Calculated properties

Formula; Space group; System; Theory; Remark; Result
PbCO₃; Pmmn; with the lattice vectors of BaCO₃; HSE06 hybrid DFT; doubtful; reciprocal of the direction-averaged inverse hole effective mass 2.800 m0
Rh₄Sb₄SeS₃; R3; under biaxial strain of +1.5% in the (0001) plane; SCAN+rVV10; -; reciprocal of the direction-averaged inverse hole effective mass 0.376 m0
HgAt₂; I4̄2d; -; GGA-PBEsol; -; "reciprocal of the direction-averaged inverse hole effective mass 0.268 m0; GH 5.35 GPa; Young's modulus E in the Hill approximation 13.72 GPa; elastic constant C11 14.30 GPa; elastic constant C12 7.87 GPa"
B4 MgSe; -; uniaxially strained by -2.25% along [112̄0], zero transverse strain; WC; -; "reciprocal of the direction-averaged inverse hole effective mass 0.559 m0; total energy per atom referenced to zero strain 2.913 meV/atom; applied uniaxial stress (σ > 0 for tension) -1.589 GPa"
CdTiSO6; P-31c; -; r2SCAN meta-GGA; -; reciprocal of the direction-averaged inverse hole effective mass 1.529 m0
LaLuAl₂O₆; R32; -; GGA-PBEsol; -; reciprocal of the direction-averaged inverse hole effective mass 0.935 m0
rhombohedral Al₄C₃; R3̄m; [0001]–[112̄0] shear strain: +1.12%; DFT-LDA; -; "reciprocal of the direction-averaged inverse hole effective mass 0.770 m0; total energy per atom referenced to zero strain 0.481 meV/atom; τ_shear 1.219 GPa"
Mg₄ZnS₅; R3m; +1.5% uniaxial deformation along [112̄0]; DFT-LDA; -; reciprocal of the direction-averaged inverse hole effective mass 0.642 m0
C₁₂H₁₂N₂Te₂; P1̄; -1.5% uniaxial deformation along [001]; r2SCAN+rVV10; -; "reciprocal of the direction-averaged inverse hole effective mass 1.241 m0; total energy per atom referenced to zero strain 0.058 meV/atom; applied uniaxial stress (σ > 0 for tension) -0.175 GPa"
Nb4Ir4Ga2BiSb; I-4; +6.75% shear strain between [110] and [001]; r2SCAN meta-GGA; doubtful; reciprocal of the direction-averaged inverse hole effective mass 0.560 m0
Ca3As2; P63/mmc; -; GGA-PBEsol; -; "reciprocal of the direction-averaged inverse hole effective mass 1.387 m0; GH 15.47 GPa; Young's modulus E in the Hill approximation 40.83 GPa; elastic constant C11 61.13 GPa; elastic constant C12 37.38 GPa"
C₁₀H₄O₂Se₄; P1̄; with the lattice vectors of C₁₀H₄O₂S₄; DFT-LDA; -; reciprocal of the direction-averaged inverse hole effective mass 2.151 m0